DFT results

Q: What does r2SCAN give for K2Sb2STe3 [P1, no. 1]?
A: The electron effective mass is 0.41 electron masses.

Task: estimate the r2SCAN result for InAl5As6 [P-4m2, no. 115].
Answer: calculated widest gap near the Fermi level 1.699 eV and calculated gap between filled and empty levels 1.699 eV

Q: What does HSE06 give for an Al_Nb^× center in L21 NbCo2Al (32-atom cell)?
A: The density of states within about 0.4 eV of the Fermi level is 0.290 states/eV per atom, the spin polarisation near the Fermi level is 23.79 %, the net spin moment of the cell is 14.01 μB and the largest spin moment on one atom is 1.378 μB.

Task: estimate the r²SCAN+rVV10 result for a Cr_Al center in zinc-blende aluminium nitride (1 in 27).
Answer: substitution energy 3.52 eV

Q: What does r²SCAN+rVV10 give for a v_Si^× center (site 5 of 13) in ordered Sn0.1875Si0.8125 [Cm, no. 8] (32-atom cell, Si-rich) (remark: doubtful: it includes the strain energy of another functional's geometry)?
A: The formation energy is 1.93 eV.

Q: What does SevenNet-0 (machine-learned potential) give for SrPtF6 [R-3m, no. 166]?
A: The volume is 14.0 Å³ per atom.

Q: What does HSE06 give for a S_P center (next to 3 Pd) in La2PtPdP2 [P-6m2, no. 187] (1 in 8)?
A: The substitution energy is -0.21 eV.

Q: What does r2SCAN give for a Gd_Ti center in cubic strontium titanium trioxide [Pm-3m, no. 221] (7.14% Gd)?
A: The net spin moment of the cell is 6.001 μB and the largest spin moment on one atom is 6.663 μB.

Task: estimate the HSE06 result for TiNbO4 [I4_1md, no. 109].
Answer: calculated band gap 0.00 eV

Task: estimate the r²SCAN+rVV10 result for a neutral H interstitial in Hf2ZrInC [P4/mmm] (30-atom cell).
Answer: density of states within about 0.4 eV of the Fermi level 0.458 states/eV per atom

Q: What does HSE06 give for thortveitite-type dicalcium diarsenate(110) surface (5.5 Å film) (remark: doubtful: the cells may differ in a second way, such as a distortion that only some of them made, so their differences needn't come from the stated change)?
A: The ionization energy is 7.88 eV.

Q: What does r2SCAN give for CoPdP [P4/nmm, no. 129]?
A: The density of states within about 0.2 eV of the Fermi level is 0.253 states/eV per atom.

Task: estimate the HSE06 result for a v_Fe^× center (next to 4 Al and 4 Fe) in MnFe2Al [F-43m, no. 216] (32-atom cell, from the pure elements) (remark: doubtful: it includes the strain energy of another functional's geometry).
Answer: formation energy -0.93 eV

Q: What does PBEsol give for Fe substituting for Al in γ-TiAl [P4/mmm] (1 in 16)?
A: The density of states within about 0.4 eV of the Fermi level is 0.873 states/eV per atom.

Q: What does r²SCAN+D4 give for CdZn3S3Se [P3m1, no. 156]?
A: The calculated widest gap near the Fermi level is 1.270 eV and the calculated gap between filled and empty levels is 1.270 eV.

Task: estimate the r2SCAN result for a v_Co^× center (site 2 of 2) in TaCo6Al [P-6m2, no. 187] (24-atom cell).
Answer: density of states within about 0.4 eV of the Fermi level 0.832 states/eV per atom, spin polarisation near the Fermi level -54.48 %, net spin moment of the cell 20.35 μB and largest spin moment on one atom 1.711 μB

Task: estimate the r2SCAN result for Zr2Ti2C3N(11-20) surface [R-3m, no. 166] (7.9 Å film).
Answer: surface energy 3.09 J/m²

Task: estimate the HSE06 result for LaPdCuSn2(100) surface [P2_1/m, no. 11] (9.1 Å film).
Answer: work function 4.16 eV

Task: estimate the r2SCAN result for CuNb2O6 (copper(II) niobate) [P-1, no. 2] (remark: not the ground state).
Answer: magnetic moment 0.11 μB per atom

Q: What does PBE0 give for Cd substituting for Zn in BaCaZnS3 [Cmcm] (1 in 6)?
A: The calculated widest gap near the Fermi level is 3.905 eV and the calculated gap between filled and empty levels is 3.905 eV.

Task: estimate the PBEsol result for a slab model of the (100) surface of CaZn2GaSi (about 8 Å thick (on the ordered crystal's own axes), with Sr for the outermost Ca) (remark: doubtful).
Answer: density of states within about 0.2 eV of the Fermi level 0.301 states/eV per atom

Task: estimate the LDA result for an In_Te center (next to 3 As) in Ge2As2Te5 [P-3m1, no. 164] (1 in 20) (remark: doubtful: it includes the strain energy of another functional's geometry).
Answer: substitution energy 0.20 eV

Task: estimate the PBEsol+DMFT result for MnCo5(110) surface [P4/mmm, no. 123] (5.2 Å film).
Answer: largest lasting moment of a d shell in the paramagnet 3.812 μB and largest instantaneous moment of a d shell 3.912 μB

Q: What does optB88-vdW give for a Sb_S center (site 1 of 4) in Hg3Zn3S4Se2 [Pmm2, no. 25] (1 in 8) (remark: doubtful)?
A: The net spin moment of the cell is 0.485 μB and the largest spin moment on one atom is 0.196 μB.